Computed values

When In4Te2S (P21212) (temperature: 300, doping: 19) is calculated with r2SCAN with spin-orbit coupling, the conductivity mass with 10¹⁹ electrons per cm³ at 300 K is 0.21 mₑ, the peak power factor with electrons at 300 K for 10 fs is 1.9 μW/(cm K²), the peak power factor with electrons at 300 K for 10 fs along the best axis is 2.2 μW/(cm K²), the conductivity mass with 10¹⁹ holes per cm³ at 300 K is 0.99 mₑ, the peak power factor with holes at 300 K for 10 fs is 4.5 μW/(cm K²) and the peak power factor with holes at 300 K for 10 fs along the best axis is 6.8 μW/(cm K²).